Simulation summary

DFT-r2SCAN gives MgInBr2Cl (space group P4/mmm) (+3% uniaxial strain along [110], other dimensions held) a total energy per atom referenced to zero strain of 3.751 meV per atom and a uniaxial tensile stress (negative in compression) of 1.397 GPa.